First-principles data

r²SCAN predicts that an In atom (neighbours O at 2.06, 2.12, 2.15 and 2.16 Å; nearest metal Zn at 2.82 Å; 2.1 Å from the defect) at an O vacancy with one H 3.0 Å away (charge 0; as H on metal; the missing O was bonded to 1 In, 1 Ga and 1 Zn; the metals nearest to the vacant site are Zn at 1.7 Å, In at 2.1 Å, Ga at 2.5 Å, Zn at 3.2 Å and Zn at 3.5 Å) in amorphous InGaZnO₄ quenched at 270 K/ps (remark: not checked against measurements; a learned potential made the glass; this method's Ga and In couplings were 30 to 70% too small in two measured radicals; the isotropic part lacks core polarization; this form is never the stable one in HSE06) has an isotropic ¹¹⁵In hyperfine coupling of 999 MHz, a principal ¹¹⁵In hyperfine value (smallest in size) of 934 MHz, a principal ¹¹⁵In hyperfine value (middle in size) of 950 MHz and a principal ¹¹⁵In hyperfine value (largest in size) of 1114 MHz.